First-principles data

r2SCAN+rVV10 gives AgV4Te8 (space group F-43m) a volume of 26.0 Å^3/atom.
r²SCAN predicts that Mn₃Pd₂Au₆ (space group C2/m, #12) has a volume of 17.2 Å^3/atom.